Simulation summary

* Li2TaNbO6 [R3, No. 146]: RPA@r2SCAN E_form -2.80 eV per atom
* InGaAlP3 [P3m1, No. 156]: r2SCAN E_form -0.51 eV per atom
* HfZnBi [I4/mmm, No. 139]: vdW-DF-cx (remark: doubtful: it includes the strain energy of another functional's geometry) E_form -0.17 eV per atom
* CrHfF6 [I4/mmm], spins ferromagnetic: RPA@r2SCAN E_form -3.42 eV per atom
* Pd2PtHg2O8 [C2/m, No. 12]: AM05 (remark: doubtful: it includes the strain energy of another functional's geometry) E_form -0.38 eV per atom
* Ba6ZrO8 [Fm-3m, No. 225]: HSE06 E_form -2.87 eV per atom
* UNiSn5 [P4/mmm, No. 123]: r2SCAN E_form -0.08 eV per atom
* Pt7Ni [Fm-3m, No. 225]: PBEsol E_form -0.02 eV per atom